Calculated properties

A nearest-neighbor Vac_N–C_B pair in h-BN in P6₃/mmc (at the measured lattice, charge -1, spin 1/2, about C1 symmetry, nucleus: N with 2 B at 1.47 to 1.56 Å and 1 C at 1.60 Å, 1.6 Å from the atom with the most spin) was studied in HSE06 (remark: this charge is never the stable one), where its smallest-magnitude principal value of the ¹⁴N hyperfine tensor equals 3.52 MHz, its nitrogen-14 hyperfine interaction tensor eigenvalue with the middle absolute value equals -5.39 MHz, its largest-magnitude principal value of the ¹⁴N hyperfine tensor equals -6.69 MHz and its core-polarization contribution to the ¹⁴N isotropic hyperfine coupling constant equals -2.02 MHz.

The Ca_Al defect in wurtzite AlN in P6₃mc (charge 0, spin 1/2, about Cs symmetry, nucleus: N with 4 Al at 1.86 to 1.90 Å, 2.78 Å from the atom with the most spin, mean of 2 alike) was studied in HSE06, where its smallest-magnitude principal value of the ¹⁴N hyperfine tensor equals 0.41 MHz, its nitrogen-14 hyperfine interaction tensor eigenvalue with the middle absolute value equals 0.43 MHz, its largest-magnitude principal value of the ¹⁴N hyperfine tensor equals 10.3 MHz and its core-polarization contribution to the ¹⁴N isotropic hyperfine coupling constant equals -3.13 MHz.

Within HSE06, a nearest-neighbor Zn_Ga–In_Ga pair in wurtzite GaN in P6₃mc (charge 0, spin 1/2, about Cs symmetry, nucleus: N with 3 Ga at 1.94 to 1.95 Å and 1 Zn at 2.13 Å, with the most spin) is found to have a smallest-magnitude principal value of the ¹⁴N hyperfine tensor of -2.92 MHz, a nitrogen-14 hyperfine interaction tensor eigenvalue with the middle absolute value of -2.93 MHz, a largest-magnitude principal value of the ¹⁴N hyperfine tensor of 64.4 MHz and a core-polarization contribution to the ¹⁴N isotropic hyperfine coupling constant of -23.0 MHz.